Computed values

ZrTi3Se12 (space group Cm) | MACE-MPA-0 (machine-learned potential) (remark: doubtful: it includes the strain energy of another functional's geometry) | energy of mixing ΔE_mix (reference states: ZrSe3 and TiSe3, both in space group P21/m) 6.882 meV/atom